We ran PBEsol on rhombohedral CdPb$_{4}$S$_{5}$ in R-3m, No. 166 (remark: doubtful) and found that its m$_{e}$* is 0.24 m₀.
We ran r2SCAN on FeNi3B4 in Pmm2 and found that its total magnetic moment per atom is 0.20 μB per atom.
We ran MACE-MPA-0 (machine-learned potential) on trigonal RuCoF$_{6}$ in P312, No. 149 and found that its elastic stiffness constant C$_{44}$ is 32.10 GPa, its Poisson's ratio (Voigt–Reuss–Hill average) is 0.285, its longitudinal wave velocity of the polycrystalline aggregate is 4.447 km s⁻¹, its transverse elastic wave velocity in the polycrystal is 2.438 km s⁻¹ and its Debye temperature derived from elastic moduli is 345.5 K.
When Ti2BiSb3 in Fmm2 is calculated with PBEsol+DMFT, the maximum long-time d-shell magnetic moment in the paramagnetic phase is 0.105 μ_B, the highest instantaneous on-site magnetic moment of the d electrons is 1.653 μ_B and the quasi-particle mass in units of the bare band mass is 1.148.